Computed values

amorphous Al2O3 between W(110) electrodes, Al atom (bonded to 3 O at 1.87 to 1.97 Å and 3 W at 2.62 to 3.05 Å; 2.2 Å into the amorphous Al2O3 from the electrode's outer plane) in a stack | PBEsol ΔSCF on r²SCAN geometries (remark: atoms' shifts narrowly missed their lab check; one small model of the interface; the stack has a lower, rebuilt form; the oxide's binding energies are probably too high) | core-level Al 2p binding energy (from the Fermi level, calibrated to one measured line): 74.25 eV